Simulation summary

- a-InGaZnO4 at a low density of 5.53 g/cm³, O atom (bonded to 2 Ga and 2 Zn; to 2 Ga and 1 Zn without the defect; 3.19 Å from the defect) at an O vacancy (charge 0; the missing O was bonded to 1 In and 2 Ga; nearest metals Ga at 1.6 Å, In at 1.7 Å, Ga at 2.5 Å, Zn at 3.0 Å and Ga at 3.5 Å): HSE06 on r2SCAN geometries (remark: such values missed their lab check; a learned potential made the glass) ¹⁷O quadrupolar coupling constant C_Q 3.95 MHz